Computed values

At the r2SCAN level, CsRbLi2Se2 (P4mm) shows a hole mass (harmonic mean over directions) of 0.987 m_e.
According to mTASK, SrMg₄SO₄ (C2/m) (remark: doubtful) has a hole mass (harmonic mean over directions) of 0.652 m_e.
According to r²SCAN+D4, Rb₄K₂Au₄BrCl (Imm2) has a hole mass (harmonic mean over directions) of 0.312 m_e.
At the TM level, TiSi₂C₃ (P3m1) shows a hole mass (harmonic mean over directions) of 0.767 m_e.
At the PBEsol level, Ag2CdSiS4 (I-42m) shows a hole mass (harmonic mean over directions) of 0.877 m_e, a shear modulus (Hill average) of 18.32 GPa, a Young's modulus (Hill average) of 50.48 GPa, an elastic constant C11 of 84.95 GPa, an elastic constant C12 of 61.91 GPa and an elastic constant C13 of 60.40 GPa.
At the optB86b-vdW level, Ba₄AsCl₅ (Immm) (remark: doubtful) shows a hole mass (harmonic mean over directions) of 2.573 m_e.
According to rVV10, Mg₂Al₂S₃Te₂ (P3̄m1) has a hole mass (harmonic mean over directions) of 0.344 m_e, a shear modulus (Hill average) of 20.15 GPa, a Young's modulus (Hill average) of 51.22 GPa, an elastic constant C11 of 85.15 GPa and an elastic constant C12 of 30.35 GPa.
According to TASK, Tl₂SeBr₆ (I4/m) (remark: doubtful) has a hole mass (harmonic mean over directions) of 7.458 m_e.
At the PBEsol level, BiSO (I4/mmm) (remark: doubtful: the gap is so narrow that the bands may be inverted) shows a hole mass (harmonic mean over directions) of 0.256 m_e.
According to PBEsol, Rb2K3AgO2Te (Pmm2) (remark: doubtful) has a hole mass (harmonic mean over directions) of 1.879 m_e.
At the PBEsol level, Ir₄Sb₃AsSe₄ (R3) shows a hole mass (harmonic mean over directions) of 0.388 m_e, a shear modulus (Hill average) of 89.93 GPa, a Young's modulus (Hill average) of 225.9 GPa, a highest zone-centre vibration of the computed cell of 247.9 cm⁻¹, an energy of mixing from IrSbSe and IrAsSe in the P213 structure of 20.55 meV/atom and a Poisson's ratio (Hill average) of 0.256.
At the r2SCAN level, Rb₂PbCd₂Te₄ (C2/m) shows a hole mass (harmonic mean over directions) of 0.694 m_e.